crystal  space group  case  functional  surface energy per unit area [J m⁻²]
Ti<sub>3</sub>Se<sub>4</sub>  P6<sub>3</sub>/m  (12-31) surface plane  r2SCAN meta-GGA  0.68
ScBeSi  P63/mmc  (11-24) surface  r²SCAN+rVV10  1.98
Dy<sub>2</sub>GeSe  C2/c  (001) surface plane  r2SCAN meta-GGA  0.77
MgCo6Si6  P6/mmm  (10-10) surface, no spin  r2SCAN meta-GGA  2.01